When a complex of phosphorus at the silicon position and an oxygen monovacancy in low quartz (silicon dioxide) (charge +1, atom: Si with 3 O at 1.59 to 1.61 Å and 1 P at 2.42 Å, 1.2 Å from the defect) is calculated with r2SCAN, the ground-state partial charge on silicon from Bader analysis is 3.04 e and the shift in the QTAIM atomic charge of Si from its value in the defect-free crystal is -0.19 e.
When an isolated pair of neutral K and Zn atoms (lowest electronic state found, positive if the Zn end is positive) is calculated with scalar-relativistic r²SCAN, the dipole moment μ at an interatomic distance of 0.2 Å is 0.52 D, the dipole moment μ at an interatomic distance of 0.25 Å is 0.55 D, the dipole moment μ at an interatomic distance of 0.3 Å is -0.05 D, the dipole moment μ at an interatomic distance of 0.35 Å is -2.30 D, the dipole moment μ at an interatomic distance of 0.4 Å is -3.19 D and the dipole moment μ at an interatomic distance of 0.45 Å is -4.95 D.